Compound & Space group & Functional & Remark & Formation energy referenced to the P2/m phases of Na2LaSbTe4 and Na2LaSbS4 [meV atom⁻¹] \\
\hline
monoclinic Na2LaSbTe3S & #6 & PET-OMAD-S (machine-learned potential) & doubtful: the cell and its end members may not have kept one structure & -21.37 \\